At the optPBE-vdW level, a neutral Co vacancy (VCo) (next to 4 Co, 4 Ru and 4 W) in TiWRu3Co3 [P4mm, no. 99] (32-site supercell) shows a near-Fermi-level density of states (DOS, window half-width ≈ 0.4 eV) of 1.150 states/eV per atom.
At the DFT-HSE06 level, a neutral Hf vacancy (VHf) in HfAg3S4 [P-43m, no. 215] (32-site supercell) shows a near-Fermi-level density of states (DOS, window half-width ≈ 0.4 eV) of 0.568 states/eV per atom.
At the DFT (LDA) level, Zr4Ta2C5 [C2/m] shows a near-Fermi-level density of states (DOS, window half-width ≈ 0.4 eV) of 0.296 states/eV per atom.
At the DFT (LDA) level, Ti5Ga2N3 [R-3m, no. 166] shows a near-Fermi-level density of states (DOS, window half-width ≈ 0.4 eV) of 0.452 states/eV per atom.
At the DFT-r2SCAN level, Sc3C [Immm, no. 71] shows a near-Fermi-level density of states (DOS, window half-width ≈ 0.4 eV) of 1.009 states/eV per atom, a G_H of 50.62 GPa, a Hill Young's modulus E_H of 123.9 GPa, a polycrystalline Poisson's ratio ν (Hill average) of 0.224, a longitudinal acoustic velocity (polycrystalline average) of 6.761 km s⁻¹ and a speed of sound (shear waves, polycrystal) of 4.034 km s⁻¹.
At the rev-vdW-DF2 level, a Cl dopant on a N site (ClN) in HfN [P63/mmc, no. 194] (substitution level 1/16) shows a near-Fermi-level density of states (DOS, window half-width ≈ 0.4 eV) of 0.235 states/eV per atom.
According to r²SCAN+rVV10, a neutral O vacancy (next to 1 V) in VRuMo2O10 [P4] (28-atom cell) has a near-Fermi-level density of states (DOS, window half-width ≈ 0.4 eV) of 0.170 states/eV per atom and a largest atomic spin magnetic moment of 1.454 μ_B.
At the DFT-PBEsol level, an Ag dopant on a Mg site (AgMg) (next to 2 Al, 2 In and 8 Mg) in Mg6InAl [P4/mmm, no. 123] (16.7% Ag doping) shows a near-Fermi-level density of states (DOS, window half-width ≈ 0.4 eV) of 0.394 states/eV per atom.
According to PBEsol+SOC, a Ca dopant on a Sr site (CaSr) (next to 4 Rh and 4 Si) in Sr2Rh2GeSi [P4mm, no. 99] (substitution level 1/8) has a near-Fermi-level density of states (DOS, window half-width ≈ 0.4 eV) of 0.520 states/eV per atom.
According to vdW-DF, a Bi dopant on a Ta site (BiTa) in Sr3Ta2O7 [I4/mmm, no. 139] (substitution level 1/4) has a near-Fermi-level density of states (DOS, window half-width ≈ 0.4 eV) of 0.279 states/eV per atom.
At the DFT-r2SCAN level, a neutral Ga antisite on the La site (GaLa) in La2Ni3GaGe4 [P-4m2, no. 115] (30-site supercell) shows a near-Fermi-level density of states (DOS, window half-width ≈ 0.4 eV) of 0.425 states/eV per atom.
At the DFT-HSE06 level, a Pb dopant on a Mg site (PbMg) in MgZr2In [P4/mmm, no. 123] (substitution level 1/8) shows a near-Fermi-level density of states (DOS, window half-width ≈ 0.4 eV) of 0.644 states/eV per atom.
According to DFT-PBEsol, a neutral Ir vacancy (VIr) in Ba2IrCu [R3m, no. 160] (28-site supercell) has a near-Fermi-level density of states (DOS, window half-width ≈ 0.4 eV) of 0.714 states/eV per atom.
According to DFT-HSE06, Ag2V3S6Te [P-62m, no. 189] has a near-Fermi-level density of states (DOS, window half-width ≈ 0.4 eV) of 0.328 states/eV per atom.
According to vdW-DF-cx, Y substituting for Zr (site 1 of 2) in ZrCo3B2 [R-3m] (1 in 6) has a near-Fermi-level density of states (DOS, window half-width ≈ 0.4 eV) of 0.601 states/eV per atom.
At the optB88-vdW level, ScPtGe [Pnma] shows a near-Fermi-level density of states (DOS, window half-width ≈ 0.4 eV) of 0.437 states/eV per atom.
At the DFT-HSE06 level, a Ta dopant on a Hf site (TaHf) in La3HfBi5 [P63/mcm, no. 193] (substitution level 1/4) shows a near-Fermi-level density of states (DOS, window half-width ≈ 0.4 eV) of 0.235 states/eV per atom.
According to HSE12s, a Pt dopant on a Co site (PtCo) (site 2 of 2) in Co2NiCuAl4 [Pmm2, no. 25] (substitution level 1/8) has a near-Fermi-level density of states (DOS, window half-width ≈ 0.4 eV) of 0.188 states/eV per atom.
According to DFT-r2SCAN, a neutral Ni antisite on the Si site (NiSi) in ZrNi5Si [P4/mmm, no. 123] (28-site supercell) has a near-Fermi-level density of states (DOS, window half-width ≈ 0.4 eV) of 0.480 states/eV per atom.
At the DFT-HSE06 level, a neutral Mn vacancy (VMn) in MnPd3 [P63/mmc, no. 194] (24-site supercell) shows a near-Fermi-level density of states (DOS, window half-width ≈ 0.4 eV) of 0.493 states/eV per atom, a DOS spin polarization near E_F of -56.28 %, a net spin magnetisation per cell of 27.16 μ_B and a largest atomic spin magnetic moment of 4.475 μ_B.
According to vdW-DF3-opt1, ζ′-Au5Sn has a near-Fermi-level density of states (DOS, window half-width ≈ 0.4 eV) of 0.288 states/eV per atom.
At the DFT-r2SCAN level, Ta6Ru7 [R-3m, no. 166] shows a near-Fermi-level density of states (DOS, window half-width ≈ 0.4 eV) of 1.100 states/eV per atom.
According to HISS, LaAuAl [Imm2, no. 44] has a near-Fermi-level density of states (DOS, window half-width ≈ 0.4 eV) of 0.435 states/eV per atom.
At the HISS level, CaZn2Al2 [Cmme, no. 67] shows a near-Fermi-level density of states (DOS, window half-width ≈ 0.4 eV) of 0.293 states/eV per atom.
According to DFT-HSE06, a neutral Co antisite on the Nb site (CoNb) in NbMoCo4 [R-3m, no. 166] (36-site supercell) has a near-Fermi-level density of states (DOS, window half-width ≈ 0.4 eV) of 0.471 states/eV per atom, a DOS spin polarization near E_F of -0.92 %, a net spin magnetisation per cell of 52.76 μ_B and a largest atomic spin magnetic moment of 2.157 μ_B.
At the DFT-HSE06 level, a Mo dopant on a Cr site (MoCr) in C15 TaCr2 (substitution level 1/16) shows a near-Fermi-level density of states (DOS, window half-width ≈ 0.4 eV) of 0.611 states/eV per atom.
At the HISS level, a Hf dopant on a Zr site (HfZr) (13-fold site) in ScZr2Fe [P4mm, no. 99] (substitution level 1/16) shows a near-Fermi-level density of states (DOS, window half-width ≈ 0.4 eV) of 0.515 states/eV per atom.
According to DFT-HSE06, Mg14YMn [P-6m2, no. 187] has a near-Fermi-level density of states (DOS, window half-width ≈ 0.4 eV) of 0.399 states/eV per atom, a DOS spin polarization near E_F of -5.66 % and a largest atomic spin magnetic moment of 4.423 μ_B.
According to DFT-PBEsol, neutral interstitial Ba (Ba_i) in Ba2Zn3Ga4Sn [P-4m2, no. 115] (30-site supercell) has a near-Fermi-level density of states (DOS, window half-width ≈ 0.4 eV) of 0.304 states/eV per atom.
At the DFT (LDA) level, a neutral Y vacancy (next to 2 As, 1 Bi and 3 Sb) in Y6As2Sb3Bi [P-1] (36-atom cell) shows a near-Fermi-level density of states (DOS, window half-width ≈ 0.4 eV) of 0.310 states/eV per atom.
At the AM05 level, Sr3Mg9Zn2 [Immm, no. 71] shows a near-Fermi-level density of states (DOS, window half-width ≈ 0.4 eV) of 0.598 states/eV per atom.
According to DFT-r2SCAN, a Ga dopant on a Zn site (GaZn) (site 1 of 4) in IrCoZn6 [Pmm2, no. 25] (substitution level 1/24) has a near-Fermi-level density of states (DOS, window half-width ≈ 0.4 eV) of 0.415 states/eV per atom.